Calculations on monoclinic La6Ru3Te (space group P21/m) with r2SCAN yield a number of electrons in occupied 5d states per La atom of 2.1, a normalized first moment of the occupied La 5d projected density of states about E_F of -1.87 eV, a number of electrons in occupied 4f states per La atom of 0.2, a normalized first moment of the occupied La 4f projected density of states about E_F of -1.74 eV, a number of electrons in occupied 4d states per Ru atom of 7.4 and a normalized first moment of the occupied Ru 4d projected density of states about E_F of -1.91 eV.
Calculations on hexagonal K3Mo2Br9 (space group P63/m) with r2SCAN+U+rVV10 yield a number of electrons in occupied 3p states per K atom of 6.0, a K 3p-band center vs. VBM (occupied states) of -12.46 eV, a number of electrons in occupied 4d states per Mo atom of 4.7, a Mo 4d-band center vs. VBM (occupied states) of -2.55 eV, a number of electrons in occupied 4p states per Br atom of 5.5 and a Br 4p-band center vs. VBM (occupied states) of -1.82 eV.